* cyclo[CCHCHCHCHCH] adsorbed on Rh(211): rev-vdW-DF2 shortest bond from adsorbate C to surface Rh 1.98 Å, longest C-C bond length within the adsorbate 1.46 Å